Calculated properties

Crystal  Symmetry  Case  Theory  Remark  Result  measured
La2ScInO6  Fm-3m  -  PBEsol  -  density 6.546 g/cm³; mean distance to the nearest neighbour 2.188 Å; lattice constant a 8.150 Å; mean distance from the In site to its 6 nearest neighbours 2.068 Å  -
Pt3CoGe2Si2  Pm  -  PBEsol  -  density 12.03 g/cm³; mean distance to the nearest neighbour 2.394 Å; lattice constant a 5.507 Å; lattice constant b 3.548 Å; lattice constant c 5.973 Å; β of the conventional cell 90.64 °  -
GeZrCSn  P3m1  -  rev-vdW-DF2  -  density 6.014 g/cm³; mean distance to the nearest neighbour 2.362 Å; lattice constant a 3.483 Å; lattice constant c 15.49 Å; mean distance from the Zr site to its first shell of neighbours 2.557 Å  -
ZnO  P63/mmc  -  PBE+D3(BJ)  -  density 4.758 g/cm³; mean distance to the nearest neighbour 1.888 Å; lattice constant a 3.270 Å; lattice constant c 6.134 Å; shortest distance from Zn to another atom 1.888 Å  ZnO (zincite, P63mc): density 5.606 g/cm³
CdCo3O4  Pm-3m  -  PBEsol  not the ground state  density 7.119 g/cm³; mean distance to the nearest neighbour 2.176 Å; lattice constant a 4.351 Å; mean distance from the Co site to its 6 nearest neighbours 2.176 Å  -
CuZn2O3  P3m1  -  PBE  -  density 5.495 g/cm³; mean distance to the nearest neighbour 1.981 Å; lattice constant a 3.257 Å; lattice constant c 15.95 Å; mean distance from the Cu site to its 4 nearest neighbours 1.991 Å  -
NaCl-type tin monophosphide  -  +1.5% uniaxial strain parallel to [001]  PBEsol  -  density 5.873 g/cm³; mean distance to the nearest neighbour 2.750 Å; shortest distance from P to its first shell of neighbours 2.750 Å; longest distance from P to its first shell of neighbours 2.799 Å; mean transverse strain -0.277 %  SnP (NaCl type, Fm-3m): density 5.86 g/cm³ (high-pressure phase quenched to ambient, powder X-ray diffraction)
orthorhombic zinc silicon nitride  -  pressurized to 5 GPa  r2SCAN  -  density 5.019 g/cm³; mean distance to the nearest neighbour 1.800 Å; shortest distance from Zn to another atom 2.011 Å  -
AuGaS2  P3m1  -  PBE+D3(BJ)  -  density 6.454 g/cm³; mean distance to the nearest neighbour 2.265 Å; lattice constant a 3.832 Å; lattice constant c 6.694 Å; mean distance from the Ga site to its 4 nearest neighbours 2.363 Å  -
SnGeSe2  P4/mmm  -  PBEsol  -  density 6.056 g/cm³; mean distance to the nearest neighbour 2.881 Å; lattice constant a 4.077 Å; lattice constant c 5.763 Å; mean distance from the Se site to its 6 nearest neighbours 2.882 Å  -
Ba2AlNbO6  P4/mmm  -  PBE  -  density 6.160 g/cm³; mean distance to the nearest neighbour 2.151 Å; lattice constant a 4.042 Å; lattice constant c 8.093 Å; mean distance from the Ba site to its 12 nearest neighbours 2.864 Å  -
GeBi2SeTe3  Imm2  -  PBEsol  -  density 7.132 g/cm³; mean distance to the nearest neighbour 2.831 Å; lattice constant a 6.000 Å; lattice constant b 6.125 Å; lattice constant c 12.07 Å; mean distance from the Bi site to its 6 nearest neighbours 3.075 Å  -